Computed values

* wurtzite gallium nitride (No. 186), Ni(Ga) center, charge 0, spin 3/2, about C3v symmetry, nucleus: Ga with 4 N at 1.94 to 1.96 Å, 3.17 Å from the atom with the most spin, mean of 3 alike, the lower in isotropic coupling's size of 2 such: DD-PBE0 on HSE06 geometries nuclear quadrupole coupling constant (NQCC) of gallium-69 2.74 MHz, spin-up minus spin-down electron count in the atom's Voronoi cell 0.005 electrons
* monoclinic gallium oxide, O(i) center, charge +1, spin 1/2, about C1 symmetry, nucleus: Ga with 4 O at 1.83 to 1.88 Å, 2.84 Å from the atom with the most spin: DD-PBE0 on HSE06 geometries nuclear quadrupole coupling constant (NQCC) of gallium-69 19.2 MHz, spin-up minus spin-down electron count in the atom's Voronoi cell -0.001 electrons
* InGaZnO4 (P2/m), Si on Ga's site next to a vacancy of Ga, Ga and Zn ordered in rows, charge -1, spin 1/2, about C1 symmetry, nucleus: Ga with 5 O at 1.85 to 2.20 Å, 1.89 Å from the atom with the most spin: PBEsol on HSE06 geometries (remark: this charge is never the stable one) nuclear quadrupole coupling constant (NQCC) of gallium-69 -12.9 MHz, spin-up minus spin-down electron count in the atom's Voronoi cell -0.006 electrons